Calculated properties

Q: What does DFT-r2SCAN give for Hf4MoIr3 in Fmmm?
A: The volume is 17 Å³/atom.